DFT results

1. InPd2Sb, (100) surface slab, about 8 Å thick (on the ordered crystal's own axes), with Al for the outermost In: PBE vacuum work function 4.59 eV